With MACE-MPA-0 (machine-learned potential), we obtain for monoclinic ordered Hf₀.₇₅Zr₀.₂₅O₂ in P2/m, monoclinic a Hill-averaged shear modulus G_H of 98.15 GPa, a Hill-averaged Young's modulus of 254.0 GPa, a Voigt-Reuss-Hill Poisson ratio ν_VRH of 0.294, a v_L (polycrystal) of 6.439 km s⁻¹, a shear sound speed (polycrystalline) of 3.480 km s⁻¹ and a Θ_D (elastic) of 493.2 K.